Ga3B2P3Sb2 (R3m) was studied in PET-OMAD-S (machine-learned potential), where its volume equals 19.2 Å³ per atom.